When trigonal SnSe2(0001)/cubic Ar(111) is calculated with r2SCAN+rVV10 with HSE06 band edges, the VBM of SnSe2 relative to Ar is 4.72 eV and the CBM of SnSe2 relative to Ar is -4.42 eV.
We ran r2SCAN+rVV10 with HSE06 band edges on P-3m1 SnS2(0001) on Fd-3m Si(111) and found that its VBM of SnS2 relative to Si is -1.11 eV and its CBM of SnS2 relative to Si is 0.0600 eV.
When trigonal Te(10-10)/trigonal La2O2Se(0001) is calculated with r2SCAN+rVV10 with HSE06 band edges, the VBM of Te relative to La2O2Se is 0.412 eV and the CBM of Te relative to La2O2Se is -2.44 eV.
We ran r2SCAN+rVV10 with HSE06 band edges on cubic Ge(111)/rhombohedral Bi2Te3(0001) and found that its VBM of Ge relative to Bi2Te3 is 0.873 eV and its CBM of Ge relative to Bi2Te3 is 1.28 eV.